First-principles data

When Co3PtSi8 (space group Cmmm) (at 4 GPa) is calculated with CHGNet 0.3.0 (machine-learned potential), the average volume per atom is 13.2 A^3/atom.
When La4Zr3O12 (space group R-3) is calculated with MACE-MPA-0 (machine-learned potential), the average volume per atom is 14.1 A^3/atom.